Computed values

| Crystal | Space group | Case | Theory | Remark | Largest on-site spin moment [μ_B] |
|---|---|---|---|---|---|
| O$_{6}$Pb$_{2}$RuSr | P2$_{1}$/c | - | HSE | - | 1.879 |
| Cr$_{2}$O$_{8}$Sr$_{3}$ | R$\bar{3}$m | neutral N$_{\mathrm{i}}$ defect, 26-atom cell | r2SCAN+rVV10 | doubtful: differences from other cells or methods may come from unequal k-meshes, smearings or other settings | 1.309 |
| α-Cu3V2O8 | P-1 | - | r2SCAN+rVV10 | - | 0.691 |
| NaH3Co2Mo2O10 | C2/m | - | WC | - | 2.576 |
| delafossite AgInO2 | R-3m | Sb substituting for Ag, 1 in 7 | HSE12 | doubtful: differences from other cells or methods may come from unequal k-meshes, smearings or other settings | 0.323 |
| Mn6FeGaN2 | Fm-3m | - | HISS | - | 3.628 |
| Ba$_{2}$Cu$_{3}$O$_{6}$Tm | P4/mmm | - | HSE | - | 1.987 |
| orthorhombic SmSeO3Cl | Pnma | - | r²SCAN | - | 4.845 |